First-principles data

hexagonal WMoCo₆ (P6̄m2, hexagonal), uniaxially strained by +1.5% along [112̄0] by DFT (PBE) => electronic DOS in a window of about ±0.2 eV centered on the Fermi energy 0.708 states/eV per atom, DOS spin polarization near E_F -18.26 %, largest on-site spin moment 0.393 μB, total energy per atom referenced to zero strain 2.827 meV per atom, uniaxial stress (tension positive) 5.329 GPa
trigonal Eu₃STe₂ (P3̄m1, trigonal) by DFT (PBE) (remark: doubtful) => electronic DOS in a window of about ±0.2 eV centered on the Fermi energy 0.568 states/eV per atom, DOS spin polarization near E_F 87.66 %
orthorhombic CoNiGeSi (Pmn2₁, orthorhombic) by vdW-DF2 => electronic DOS in a window of about ±0.2 eV centered on the Fermi energy 0.326 states/eV per atom
Cs2AuTlI6 (P4/mmm) by DFT (PBE) => electronic DOS in a window of about ±0.2 eV centered on the Fermi energy 0.333 states/eV per atom
orthorhombic YHf₂Zr (Pmm2, orthorhombic), uniaxially strained by +2.4% along [001] by PW91 => electronic DOS in a window of about ±0.2 eV centered on the Fermi energy 0.853 states/eV per atom, ⟨v_F⟩ 2.807 10⁵ m/s
monoclinic TaNbN₂ (C2/m, monoclinic), (001)-plane biaxial strain: +3% by rSCAN => electronic DOS in a window of about ±0.2 eV centered on the Fermi energy 0.164 states/eV per atom
NdIr3B2 (P6/mmm) by DFT (LDA) => electronic DOS in a window of about ±0.2 eV centered on the Fermi energy 1.925 states/eV per atom, DOS spin polarization near E_F 91.65 %, largest on-site spin moment 3.259 μB
L21 Co₂MnGa by DFT (PBEsol) => electronic DOS in a window of about ±0.2 eV centered on the Fermi energy 0.544 states/eV per atom, ⟨v_F⟩ 1.933 10⁵ m/s, DOS spin polarization near E_F 76.37 %, largest on-site spin moment 2.575 μB; vs observed: ordered moment = 3 μB (L21, for Mn)
orthorhombic CoNiSi₂ (Pmm2, orthorhombic), uniaxially strained by -1.5% along [001] by DFT (PBE) => electronic DOS in a window of about ±0.2 eV centered on the Fermi energy 0.377 states/eV per atom, ⟨v_F⟩ 3.874 10⁵ m/s, DOS spin polarization near E_F -26.30 %, largest on-site spin moment 0.323 μB
cuprostibite (dicopper antimonide), uniaxially strained by -1.5% along [110] by DFT (PBEsol) => electronic DOS in a window of about ±0.2 eV centered on the Fermi energy 0.286 states/eV per atom, total energy per atom referenced to zero strain 1.018 meV per atom, uniaxial stress (tension positive) -1.461 GPa
hexagonal HfMoN₂ (P6̄m2, hexagonal) by DFT (PBEsol) => electronic DOS in a window of about ±0.2 eV centered on the Fermi energy 0.612 states/eV per atom
tetragonal La₂AgCuAs₄ (P4̄m2, tetragonal) by DFT (PBEsol) => electronic DOS in a window of about ±0.2 eV centered on the Fermi energy 0.221 states/eV per atom
hexagonal TaNbC₂ (P6̄m2, hexagonal) by DFT (r2SCAN) => electronic DOS in a window of about ±0.2 eV centered on the Fermi energy 0.408 states/eV per atom, ⟨v_F⟩ 6.500 10⁵ m/s
monoclinic Au₃AgSb (P2/m, monoclinic), keeping the Au₃InSb lattice by DFT (LDA) => electronic DOS in a window of about ±0.2 eV centered on the Fermi energy 0.347 states/eV per atom
Pd2GeSi (P21/m), +1.5% uniaxial strain along [010] by RPBE => electronic DOS in a window of about ±0.2 eV centered on the Fermi energy 0.275 states/eV per atom
trigonal WReSSe₃ (P3m1, trigonal), P = 1 GPa by DFT (PBEsol) => electronic DOS in a window of about ±0.2 eV centered on the Fermi energy 0.551 states/eV per atom, largest on-site spin moment 0.000 μB